Calculated properties

Calculations on the zinc–vacancy complex (Zn_Al–Va_Al) in wurtzite aluminium nitride (charge 0, spin 1, about Cs symmetry, nucleus: Al with 4 N at 1.87 to 1.88 Å, 5.11 Å from the atom with the most spin, mean of 2 alike) with r2SCAN on HSE06 geometries (remark: the ground state is unsure; may be spin-contaminated; the isotropic part lacks core polarization) yield a ²⁷Al isotropic hyperfine coupling constant of -15.0 MHz and a ²⁷Al dipolar hyperfine coupling b (A_∥ = a_iso + 2b) of 0.53 MHz. With HSE, we obtain for lead incorporated on the aluminum sublattice in sapphire (aluminum(III) oxide) (charge 0, spin 1/2, about C3 symmetry, nucleus: Al with 6 O at 1.82 to 1.99 Å, 2.95 Å from the atom with the most spin, mean of 3 alike) (remark: the isotropic part lacks core polarization) a ²⁷Al isotropic hyperfine coupling constant of -4.35 MHz and a ²⁷Al dipolar hyperfine coupling b (A_∥ = a_iso + 2b) of 0.35 MHz. With DD-PBE0 on HSE06 geometries, we obtain for Al on Hf's site next to W on Hf's site in HfZrO4 (Pc) (polar orthorhombic phase, Hf and Zr in alternate (001) planes, charge -1, spin 1, about C1 symmetry, nucleus: Al with 6 O at 1.89 to 2.13 Å, part of the defect, 3.72 Å from the atom with the most spin) (remark: the isotropic part lacks core polarization) a ²⁷Al isotropic hyperfine coupling constant of 4.26 MHz and a ²⁷Al dipolar hyperfine coupling b (A_∥ = a_iso + 2b) of 0.56 MHz.